Computed values

FeCN2 in #187 by OFR2 -> N(E) within ~0.4 eV of EF 0.404 states/eV per atom, largest local magnetic moment (spin contribution) 3.324 μB